Computed values

Formula & Space group & Theory & Formation energy [eV/atom] \\
\hline
FeMgLaSrO₅ & No. 99 & HSE06 hybrid DFT & -2.7 \\
Sc₂SeS & No. 166 & r2SCAN meta-GGA & -2.0 \\